Calculated properties

Crystal; Case; Functional; Nearest-neighbour Ag–Mo spacing (minimum) [Å]; Q_Bader of solute Ag [e]; Grain boundary expansion relative to the clean boundary, measured along the boundary normal [Å]
Ag at the Σ11(332)[11̄0] STGB in bcc Mo; Mo-site substitution, solute areal density 4.3 nm⁻²; r2SCAN; 2.62; -0.74; 0.07